Simulation summary

EuPtIn (Pnma) was studied in r²SCAN, where its shear modulus equals 27 GPa and its Young's modulus equals 74 GPa.
Within r²SCAN, Au2CaGa (Cmcm) is found to have a shear modulus of 29 GPa and a Young's modulus of 78 GPa.
IrRhTi6 (P2/m) (non-spin-polarized) was studied in PBE, where its shear modulus equals 18 GPa and its Young's modulus equals 53 GPa.
CrSiP2N6 (C2/c) was studied in r²SCAN, where its shear modulus equals 191 GPa and its Young's modulus equals 460 GPa.
NaNbS2 (P6_3/mmc) was studied in PBE, where its shear modulus equals 49 GPa and its Young's modulus equals 121 GPa.
Sc3CoC4 (Immm) was studied in r²SCAN, where its shear modulus equals 131.9 GPa and its Young's modulus equals 322 GPa.
Within r²SCAN, VTc2Ga (Fm-3m) is found to have a shear modulus of 94 GPa and a Young's modulus of 250 GPa.
AuPdSi2Zr (I-4m2) was studied in PBE, where its shear modulus equals 48 GPa and its Young's modulus equals 130 GPa.
CrNaO4Rb (I-4) was studied in r²SCAN, where its shear modulus equals 9 GPa and its Young's modulus equals 23 GPa.
EuHfO3 (Imma) was studied in r²SCAN, where its shear modulus equals 88 GPa and its Young's modulus equals 225 GPa.
pyrite-type OsTe2 was studied in r²SCAN, where its shear modulus equals 98 GPa and its Young's modulus equals 238 GPa.
wurtzite-derived Mg2N3P was studied in r²SCAN, where its shear modulus equals 94 GPa and its Young's modulus equals 237 GPa.